Within rev-vdW-DF2 on r2SCAN+rVV10 geometries, the reaction Si-O + H2O → Si-OH + H-O of one molecule with one Si-O bond in carbon-doped oxide (SiCOH) with two CH3 for every three Si (amorphous Si27C18O45H54 model) (scissile bond 1.64 Å, one site picked for low product energy, Si reaction center bound to 3 O and 1 C, departing O bound to 2 Si at 140° from the scissile bond) (remark: not checked against measurements; the glass is a bond-switching model) is found to have an energy of the molecule beside the bond before it reacts (relative to the free gas and the empty glass) of -0.31 eV.